Crystal; Symmetry; Case; Functional; Remark; Result
V₃Zn₃Al; P6₃/m; -; BLYP; doubtful: it includes the strain energy of another functional's geometry; energy of formation -0.08 eV per atom
In₂Ga₅PAs₆; R3m; neutral indium vacancy (site 2 of 2), cell size N_atoms = 42; r2SCAN meta-GGA; doubtful: the moment doesn't fit the electron count, so bands are partly filled on this k-mesh; calculated gap between filled and empty levels 0.000 eV
(0 0 1) Hf₄AuS₈ surface; F4̄3m; thickness t = 5.2 Å; DFT (PBEsol); -; work function 4.07 eV
(1 1 0) inverse Heusler Mn₂CoGa surface; F4̄3m; thickness t = 8.0 Å; N12; doubtful: it includes the strain energy of another functional's geometry; surface energy 2.73 J/m²
HfPdNiAl; P63mc; neutral Pd-on-Hf antisite, 32-atom cell, from the pure elements; DFT (PBEsol); -; defect formation energy 1.76 eV
Ba₃Au₂Ge₄; -; slab model of the (001) surface, thickness t ≈ 9 Å (ordered-cell indices); TM; -; work function 3.26 eV
(1 0 0) Pd₂Si surface; P4/nmm; thickness t = 7.4 Å; DFT (PBEsol); -; density of states within about 0.2 eV of the Fermi level 0.344 states/eV per atom
Mg12In3Bi; P4/mmm; Cu substituting for Mg (site 1 of 5), 1 in 24; r2SCAN meta-GGA; -; "lattice constant a 4.480 Å; lattice constant c 17.69 Å; mean distance from the doped site to its 12 nearest neighbours 3.043 Å; change in volume per atom -1.833 %"